{"formula": "amorphous 2:1:1 indium-gallium-zinc oxide", "case": "In atom (bonded to 5 O; 3.79 Å from the defect) at an O vacancy holding two H (charge +2; as one H on metal and a hydroxyl; the missing O was bonded to 1 In, 1 Ga and 1 Zn; nearest metals Ga at 1.8 Å, Zn at 2.1 Å, In at 2.1 Å, Ga at 3.0 Å and Zn at 3.6 Å)", "xc": "r2SCAN meta-GGA", "remark": "not checked against measurements; a learned potential made the glass; includes a lasting rearrangement of the glass; without the cell's charged background, about 0.2 eV higher per unit of positive charge; with the core hole its sign may differ", "initial-state In 1s core-level binding energy shift relative to the In average in the defect-free film [eV]": 0.49, "initial-state In 1s core-level binding energy shift relative to the same atom in the defect-free structure [eV]": 0.25}
{"formula": "glassy InGaZnO₄", "case": "In atom (bonded to 6 O; 3.12 Å from the defect) at interstitial H (charge -1; as a hydroxyl; nearest metals Zn at 2.2 Å, Zn at 2.4 Å, In at 2.8 Å, Ga at 2.9 Å and Zn at 3.1 Å)", "xc": "r2SCAN meta-GGA", "remark": "not checked against measurements; a learned potential made the glass; metals trap two of the electrons, and in HSE06 such forms are almost never as stable as charge +1; includes a lasting rearrangement of the glass; without the cell's charged background, about 0.2 eV higher per unit of positive charge; with the core hole its sign may differ", "initial-state In 1s core-level binding energy shift relative to the In average in the defect-free film [eV]": 0.20, "initial-state In 1s core-level binding energy shift relative to the same atom in the defect-free structure [eV]": -0.14}
{"formula": "amorphous 10:1:1 indium-gallium-zinc oxide", "case": "In atom (bonded to 5 O; to 6 O without the defect; 2.26 Å from the defect) at an O vacancy (charge +2; the missing O was bonded to 3 In; nearest metals In at 2.3 Å, In at 2.5 Å, In at 3.0 Å, In at 3.2 Å and In at 3.5 Å)", "xc": "r2SCAN meta-GGA", "remark": "not checked against measurements; a learned potential made the glass; without the cell's charged background, about 0.2 eV higher per unit of positive charge; with the core hole its sign may differ", "initial-state In 1s core-level binding energy shift relative to the In average in the defect-free film [eV]": 0.42, "initial-state In 1s core-level binding energy shift relative to the same atom in the defect-free structure [eV]": 0.48}
{"formula": "amorphous In-Zn oxide (In:Zn = 1:2)", "case": "In atom (bonded to 5 O; 3.31 Å from the defect) at interstitial H (charge +1; as a hydroxyl; nearest metals Zn at 2.5 Å, Zn at 2.5 Å, In at 2.7 Å, In at 2.9 Å and Zn at 3.1 Å)", "xc": "r2SCAN meta-GGA", "remark": "not checked against measurements; a learned potential made the glass; includes a lasting rearrangement of the glass; without the cell's charged background, about 0.2 eV higher per unit of positive charge; with the core hole its sign may differ", "initial-state In 1s core-level binding energy shift relative to the In average in the defect-free film [eV]": 0.13, "initial-state In 1s core-level binding energy shift relative to the same atom in the defect-free structure [eV]": 0.18}
{"formula": "amorphous In-Ga-Zn oxide (In:Ga:Zn = 3:1:2)", "case": "In atom (bonded to 5 O; 4.00 Å from the defect) at an O vacancy (charge 0; the missing O was bonded to 2 In and 1 Ga; nearest metals In at 1.7 Å, In at 1.9 Å, Ga at 2.3 Å, In at 3.3 Å and In at 3.7 Å)", "xc": "r2SCAN meta-GGA", "remark": "not checked against measurements; a learned potential made the glass; it may ionize in a larger cell; with the core hole its sign may differ", "initial-state In 1s core-level binding energy shift relative to the In average in the defect-free film [eV]": 0.12, "initial-state In 1s core-level binding energy shift relative to the same atom in the defect-free structure [eV]": 0.01}
{"formula": "amorphous 4:1:1 indium-gallium-zinc oxide", "case": "In atom (with a share of the trapped electrons; neighbours O at 2.13, 2.16, 2.18 and 2.23 Å; nearest metal Zn at 3.03 Å; 1.96 Å from the defect) at an O vacancy (charge 0; the missing O was bonded to 3 In and 1 Zn; nearest metals Zn at 1.9 Å, In at 2.0 Å, In at 2.1 Å, In at 2.3 Å and In at 3.7 Å)", "xc": "r2SCAN meta-GGA", "remark": "not checked against measurements; a learned potential made the glass; it may ionize in a larger cell; with the core hole its sign may differ", "initial-state In 1s core-level binding energy shift relative to the In average in the defect-free film [eV]": 0.48, "initial-state In 1s core-level binding energy shift relative to the same atom in the defect-free structure [eV]": 0.28}
{"formula": "amorphous 1:1:4 indium-gallium-zinc oxide", "case": "In atom (bonded to 6 O; 3.33 Å from the defect) at an O vacancy holding one H (charge -1; as H on metal; the missing O was bonded to 1 In, 1 Ga and 1 Zn; nearest metals Ga at 2.0 Å, In at 2.1 Å, Zn at 2.4 Å, In at 3.2 Å and Zn at 3.5 Å)", "xc": "r2SCAN meta-GGA", "remark": "not checked against measurements; a learned potential made the glass; it may ionize in a larger cell; metals trap two of the electrons, and in HSE06 such forms are almost never as stable as charge +1; without the cell's charged background, about 0.2 eV higher per unit of positive charge; with the core hole its sign may differ", "initial-state In 1s core-level binding energy shift relative to the In average in the defect-free film [eV]": -0.05, "initial-state In 1s core-level binding energy shift relative to the same atom in the defect-free structure [eV]": 0.07}
{"formula": "In-Ga-O in the amorphous phase (In:Ga at. ratio 1:1)", "case": "In atom (with a share of the trapped electrons; neighbours O at 2.11 and 2.18 Å; nearest metal In at 2.83 Å; 1.76 Å from the defect) at an O vacancy holding one H (charge -1; as H on metal; the missing O was bonded to 2 In and 1 Ga; nearest metals In at 1.8 Å, In at 2.1 Å, Ga at 2.1 Å, In at 3.7 Å and Ga at 3.7 Å)", "xc": "r2SCAN meta-GGA", "remark": "not checked against measurements; a learned potential made the glass; metals trap two of the electrons, and in HSE06 such forms are almost never as stable as charge +1; without the cell's charged background, about 0.2 eV higher per unit of positive charge; with the core hole its sign may differ", "initial-state In 1s core-level binding energy shift relative to the In average in the defect-free film [eV]": 0.35, "initial-state In 1s core-level binding energy shift relative to the same atom in the defect-free structure [eV]": 0.85}
{"formula": "amorphous 2:2:1 indium-gallium-zinc oxide", "case": "In atom (bonded to 6 O; 3.01 Å from the defect) at interstitial H (charge -1; as H on metal; nearest metals Ga at 1.7 Å, Zn at 1.7 Å, In at 3.0 Å, Ga at 3.0 Å and In at 3.2 Å)", "xc": "r2SCAN meta-GGA", "remark": "not checked against measurements; a learned potential made the glass; usually not the lowest form at this charge; includes a lasting rearrangement of the glass; without the cell's charged background, about 0.2 eV higher per unit of positive charge; with the core hole its sign may differ", "initial-state In 1s core-level binding energy shift relative to the In average in the defect-free film [eV]": 0.01, "initial-state In 1s core-level binding energy shift relative to the same atom in the defect-free structure [eV]": 0.07}
{"formula": "amorphous 2:1:3 indium-gallium-zinc oxide", "case": "In atom (bonded to 6 O; to 5 O without the defect; 2.33 Å from the defect) at an O vacancy (charge +2; the missing O was bonded to 2 In, 1 Ga and 1 Zn; nearest metals In at 2.2 Å, Ga at 2.3 Å, In at 2.3 Å, Zn at 2.9 Å and Zn at 3.4 Å)", "xc": "r2SCAN meta-GGA", "remark": "not checked against measurements; a learned potential made the glass; includes a lasting rearrangement of the glass; without the cell's charged background, about 0.2 eV higher per unit of positive charge; with the core hole its sign may differ", "initial-state In 1s core-level binding energy shift relative to the In average in the defect-free film [eV]": 0.49, "initial-state In 1s core-level binding energy shift relative to the same atom in the defect-free structure [eV]": 0.18}
{"formula": "In-Ga-O in the amorphous phase (In:Ga at. ratio 3:1)", "case": "In atom (with a share of the trapped electrons; neighbours O at 2.12, 2.14, 2.16 and 2.27 Å; nearest metal In at 2.86 Å; 4.28 Å from the defect) at interstitial H (charge -1; as a hydroxyl; nearest metals Ga at 2.4 Å, Ga at 2.5 Å, In at 2.7 Å, Ga at 2.8 Å and In at 3.0 Å)", "xc": "r2SCAN meta-GGA", "remark": "not checked against measurements; a learned potential made the glass; it may ionize in a larger cell; metals trap two of the electrons, and in HSE06 such forms are almost never as stable as charge +1; includes a lasting rearrangement of the glass; without the cell's charged background, about 0.2 eV higher per unit of positive charge; with the core hole its sign may differ", "initial-state In 1s core-level binding energy shift relative to the In average in the defect-free film [eV]": 0.43, "initial-state In 1s core-level binding energy shift relative to the same atom in the defect-free structure [eV]": 0.42}
{"formula": "amorphous 5:1:6 indium-gallium-zinc oxide", "case": "In atom (bonded to 6 O; 3.32 Å from the defect) at interstitial H (charge -1; as H on metal; nearest metals In at 1.8 Å, Zn at 2.2 Å, Zn at 2.5 Å, Zn at 3.2 Å and In at 3.3 Å)", "xc": "r2SCAN meta-GGA", "remark": "not checked against measurements; a learned potential made the glass; usually not the lowest form at this charge; without the cell's charged background, about 0.2 eV higher per unit of positive charge; with the core hole its sign may differ", "initial-state In 1s core-level binding energy shift relative to the In average in the defect-free film [eV]": -0.03, "initial-state In 1s core-level binding energy shift relative to the same atom in the defect-free structure [eV]": 0.16}
{"formula": "amorphous In-Ga-Zn oxide (In:Ga:Zn = 1:3:6)", "case": "In atom (neighbours O at 2.03, 2.14, 2.34 and 2.59 Å; H at 1.73 Å; nearest metal Zn at 3.16 Å; 1.73 Å from the defect) at an O vacancy holding one H (charge -1; as H on metal; the missing O was bonded to 1 In and 2 Zn; nearest metals Zn at 1.8 Å, In at 2.1 Å, Zn at 2.8 Å, Zn at 2.8 Å and Zn at 3.0 Å)", "xc": "r2SCAN meta-GGA", "remark": "not checked against measurements; a learned potential made the glass; it may ionize in a larger cell; metals trap two of the electrons, and in HSE06 such forms are almost never as stable as charge +1; without the cell's charged background, about 0.2 eV higher per unit of positive charge; with the core hole its sign may differ", "initial-state In 1s core-level binding energy shift relative to the In average in the defect-free film [eV]": 0.28, "initial-state In 1s core-level binding energy shift relative to the same atom in the defect-free structure [eV]": 0.16}
{"formula": "amorphous In-Ga-Zn oxide (In:Ga:Zn = 4:2:3)", "case": "In atom (bonded to 6 O; 3.81 Å from the defect) at interstitial H (charge -1; as H on metal; nearest metals In at 1.8 Å, In at 2.0 Å, Ga at 2.1 Å, In at 2.6 Å and In at 3.5 Å)", "xc": "r2SCAN meta-GGA", "remark": "not checked against measurements; a learned potential made the glass; usually not the lowest form at this charge; without the cell's charged background, about 0.2 eV higher per unit of positive charge; with the core hole its sign may differ", "initial-state In 1s core-level binding energy shift relative to the In average in the defect-free film [eV]": 0.06, "initial-state In 1s core-level binding energy shift relative to the same atom in the defect-free structure [eV]": -0.19}
{"formula": "amorphous 3:1:1 indium-gallium-zinc oxide", "case": "In atom (bonded to 5 O; 2.71 Å from the defect) at interstitial H (charge -1; as a hydroxyl; nearest metals In at 2.7 Å, In at 2.7 Å, In at 2.9 Å, In at 3.0 Å and Ga at 3.0 Å)", "xc": "r2SCAN meta-GGA", "remark": "not checked against measurements; a learned potential made the glass; metals trap two of the electrons, and in HSE06 such forms are almost never as stable as charge +1; without the cell's charged background, about 0.2 eV higher per unit of positive charge; with the core hole its sign may differ", "initial-state In 1s core-level binding energy shift relative to the In average in the defect-free film [eV]": 0.17, "initial-state In 1s core-level binding energy shift relative to the same atom in the defect-free structure [eV]": 0.33}